Calculated properties

A palladium atom occupying a vanadium lattice site (Pd_{V}) in scheelite scandium vanadate (1 in 4) was studied in GGA-PBEsol, where its energy of substitution equals 9.02 eV. Within WC, an aluminum atom occupying a zinc lattice site (Al_{Zn}) in Cu2ZnSnO4 [C2/m, No. 12] (1 in 4) (remark: doubtful: it includes the strain energy of another functional's geometry) is found to have an energy of substitution of -3.05 eV. Within GGA-PBEsol, Au substituting for Pd in Heusler ScPd2In [Fm-3m] (1 in 16) is found to have an energy of substitution of 0.42 eV. A mercury atom occupying a silver lattice site (Hg_{Ag}) in Fr3Ag3Sb2 [R-3m, No. 166] (1 in 12) was studied in r²SCAN (remark: doubtful), where its energy of substitution equals 0.61 eV. A nickel atom occupying a manganese lattice site (Ni_{Mn}) in orthorhombic MnAl6 (1 in 4) was studied in MACE-MPA-0 (machine-learned potential), where its energy of substitution equals 0.00 eV. Within r²SCAN+D3(BJ), a bismuth atom occupying a hafnium lattice site (Bi_{Hf}) in Ca2HfO4 [Pbam, No. 55] (1 in 4) is found to have an energy of substitution of 8.50 eV. A fluorine atom occupying a nitrogen lattice site (F_{N}) (next to 2 Hf, 2 Ti and 2 V) in Hf2Ti3VN6 [Pm, No. 6] (1 in 12) was studied in r²SCAN, where its energy of substitution equals -0.07 eV. Within GGA-PBEsol, a cadmium atom occupying an aluminum lattice site (Cd_{Al}) in ytterbium dialuminide [Fd-3m, No. 227] (1 in 16) is found to have an energy of substitution of 0.42 eV. Within r²SCAN, a tellurium atom occupying a selenium lattice site (Te_{Se}) in Sc4Sb3Se [Pmm2, No. 25] (1 in 4) is found to have an energy of substitution of 0.67 eV. A phosphorus atom occupying a sulfur lattice site (P_{S}) in Zn4S2SeTe [P-4m2, No. 115] (1 in 8) was studied in r²SCAN, where its energy of substitution equals 2.00 eV. An indium atom occupying a tin lattice site (In_{Sn}) in Zn2SnSe4 [I-4, No. 82] (1 in 5) was studied in r²SCAN+rVV10, where its energy of substitution equals 0.35 eV. Within HSE, an oxygen atom occupying a fluorine lattice site (O_{F}) in rhodium trifluoride [Fd-3m, No. 227] (1 in 24) is found to have an energy of substitution of 1.94 eV. P substituting for S (site 2 of 3) in Sn4Ge4S3Se5 [Pm] (1 in 6) was studied in HSE (remark: doubtful: it includes the strain energy of another functional's geometry), where its energy of substitution equals 1.54 eV. Within GGA-PBEsol, a zinc atom occupying a gallium lattice site (Zn_{Ga}) (site 4 of 5) in InGa5P4As2 [Cm, No. 8] (1 in 15) is found to have an energy of substitution of 0.75 eV. A molybdenum atom occupying a titanium lattice site (Mo_{Ti}) (14-fold site) in Ti3MnRh2 [P4/mmm, No. 123] (1 in 12) was studied in HSE, where its energy of substitution equals 1.91 eV. A phosphorus atom occupying an antimony lattice site (P_{Sb}) (site 4 of 4) in In3AlSb4 [R3m, No. 160] (1 in 16) was studied in GGA-PBEsol, where its energy of substitution equals -0.08 eV.